According to r²SCAN, the (310) surface of Pt5 Rh2 (C2/m, #12) has a surface energy σ of 2.15 J/m2.
In the lab, CaF2 (Fm-3m) shows a cohesive energy of 372.6 kcal/mol. In the lab, CaF2 (fluorite, Fm-3m) shows a density of 3.2 g/cm³ (colorless). According to r²SCAN, Ni2In-type CaF2 has a volumetric mass density of 3.60 g/cm^3, a signed distance to the hull of all other phases (positive above) of 191 meV per atom and an E_coh of 5.33 eV per atom.
At the the study of a defect (r²SCAN+rVV10, against HSE06's band edges, with one trapped carrier's self-interaction removed) level, Ga substituting for Ge in high-temperature GeS2 shows a formation energy of the defect with the Fermi level at mid-gap, under growth conditions that favour it of 0.36 eV.
At the G0W0 from r²SCAN (with r²SCAN's spin-orbit coupling added) level, R-Nb2O5 shows a calculated lowest direct G₀W₀ quasiparticle gap including SOC of 4.73 eV and a calculated minimum direct gap minus fundamental gap from G0W0 with spin-orbit coupling of 0.65 eV.
At the r²SCAN level, the (20-1) surface of Ge1 O8 Ti3 (P2/m, #10) shows a surface energy σ of 0.83 J/m2.
At the r²SCAN+rVV10 level, the (211) surface of La3 Mg1 N1 (Pm-3m, #221) shows a work function Φ of 2.63 eV.
According to r²SCAN+rVV10, Ca1 P2 Zn2 (P-3m1, #164) has a calculated energy band gap of 1.08 eV.
According to r²SCAN, In1 Ru1 Sc1 (P-62m, #189) has a volumetric mass density of 7.75 g/cm^3, a signed distance to the hull of all other phases (positive above) of 112 meV per atom, an E_coh of 4.64 eV per atom and an electronic DOS g(EF) of 0.79 per eV per atom.
According to r²SCAN, the (10-1) surface of Nd6 Rh1 Te5 (C2/m, #12) (remark: on (10−1), O next to Nd, H to Nd and Rh) has a r2SCAN activation energy for dissociation of adsorbed H2O of 0.16 eV, a r2SCAN energy of H2O fragments coadsorbed on neighboring sites of -2.06 eV and a r²SCAN transition state energy for dissociative chemisorption of H2O of -0.66 eV.
According to HSEsol, Bi11 Ga1 In20 Se48 (F222, #22) has a calculated smallest direct gap of 1.54 eV, a calculated electronic band gap Eg with SOC included of 1.25 eV, a volumetric mass density of 6.26 g/cm^3 and a signed distance to the hull of all other phases (positive above) of 101 meV per atom.
According to r²SCAN, Au4 Ba5 Mg4 (I4/m, #87) has a rigidity modulus of 11 GPa and a modulus of elasticity of 29 GPa.
According to RPBE, the (11-26) surface of Mn3CrS6 (R-3) has a RPBE ΔE_ads(*H) of 0.10 eV.
At the r²SCANh level, WAl35As18P18 (Pm) shows a volume of 21.6 A^3/atom.
According to r²SCAN, Dy5Cd (Cmmm) has a volume of 29.1 A^3/atom.
At the r²SCAN level, the (10-2) surface of Cu1 In3 (P2_1/m, #11) shows a surface energy σ of 0.48 J/m2.
At the r²SCAN+rVV10 level, a neutral Se-site vacancy in La4 Se3 Zn1 (I4/mmm, #139) (Se-rich limit) shows a defect formation energy of 5.17 eV.
At the r²SCAN+rVV10 level, the (121) surface of Ge2 O7 Sr3 (P2_1/m, #11) (remark: perhaps lowered by a distortion) shows a surface energy σ of 0.68 J/m2.
According to r²SCAN, the (10-1) surface of Al18 Mn8 Ni9 W1 (C2/m, #12) has a surface energy σ of 1.96 J/m2.
According to HSE06, Cd2 Ge1 Se4 (I-4, #82) has a calculated smallest direct gap of 1.93 eV, a calculated electronic band gap Eg with SOC included of 1.79 eV, a volumetric mass density of 5.31 g/cm^3 and a signed distance to the hull of all other phases (positive above) of 17 meV per atom.
According to r²SCAN, the (130) surface of BaLaCuS3 (Cmcm) has a surface energy σ of 0.47 J/m2.
According to r²SCAN, the (100) surface of C2 Hf4 O1 (C2/m, #12) has a surface energy σ of 1.84 J/m2.
According to r²SCAN, Hf2 Ir1 Mo1 (Fm-3m, #225) (remark: the magnetic order is undecided) has a magnetic moment per atom of 0.05 μB per atom.
According to r²SCAN, the (21-30) surface of hexagonal ReB2 has a work function Φ of 4.84 eV.
At the r²SCAN level, the (111) surface of Bi8 Nb1 Pd7 Y8 (F-43m, #216) shows a surface energy σ of 1.14 J/m2.
According to RPBE, the (10-11) surface of MnFe3Si4 (R3) (remark: on the MnSi side of (10−11), next to Mn) has a final-state energy EFS for H2 dissociation (adjacent fragments, RPBE) of -0.23 eV.
According to r²SCAN+U, Mo1 O4 Zn1 (C2/m, #12) has an area-averaged γ of the equilibrium crystal shape (ECS) of 0.30 J/m2, a percentage area of the main crystallographic form in the equilibrium habit of 75 %, an equilibrium crystal shape (ECS) flatness of 1.05, a particle elongation (Gibbs–Wulff construction) of 1.77, a Wulff shape sphericity Ψ of 0.806 and an E_f of a 5 nm nanoparticle of -1.840 eV per atom.
At the r²SCAN+rVV10 level, Fe2VAl (Fm-3m) shows a volumetric mass density of 7.02 g/cm^3, a signed distance to the hull of all other phases (positive above) of -60 meV per atom and an E_coh of 4.90 eV per atom.
According to r²SCAN+U, a neutral Te-site vacancy in Fe1 O6 Sr1 Te1 (C2, #5) (Te-rich limit) has a defect formation energy of 8.05 eV.
At the r²SCAN level, Ti2 Zn3 (P4/m, #83) shows a volumetric mass density of 6.41 g/cm^3, a signed distance to the hull of all other phases (positive above) of 66 meV per atom, an E_coh of 2.97 eV per atom and an electronic DOS g(EF) of 0.54 per eV per atom.
At the r²SCAN level, a neutral Zn-site vacancy in chalcopyrite ZnSnSb2 shows a change in net magnetic moment per vacancy of 0.00 μB.
At the r²SCAN+rVV10 level, the (010) surface of C2 La1 Li1 O6 (C2/c, #15) shows a surface energy σ of 0.54 J/m2.
According to r²SCAN, Fe1 O7 Sb1 Y2 (Imma, #74) has a volume of 12.2 A^3/atom.